Calculated properties

Task: estimate the one-shot HSE06 on r2SCAN+rVV10 orbitals and geometries result for an isolated slab with 2 metal-atom layers built from bulk P42/nmc HfO2 in the (110) orientation (orientation given for a 3.6 × 3.6 × 5.2 Å bulk cell, top and bottom each with 2 × (O exchanged for 2 F) per 26 Å²) (remark: not checked against measurements).
Answer: polymorph energy of the bulk from which the slab was cut, measured from the monoclinic (P21/c) bulk 155.5 meV per cation